1. Ru1 Se1 Te1 (space group #43): r2SCAN V_zz(Se) 23.4 ×10²¹ V/m², η_Q(Se) 0.24
2. intermetallic VFe₆Al (space group #123): r2SCAN CIELAB lightness L* 79, CIE a* 0.00, b* coordinate in CIELAB colour space -4, CIELAB chroma 4
3. intermetallic ScPd₂Cu₃ (space group #15): r2SCAN enthalpy of formation -0.39 eV per atom
4. intermetallic PrNi₅ (space group #191): r2SCAN Pr 5d electron count per atom (filled states) 2.5, Pr 5d-band center vs. E_F (occupied states) -2.86 eV, Ni 3d electron count per atom (filled states) 8.8, Ni 3d-band center vs. E_F (occupied states) -1.91 eV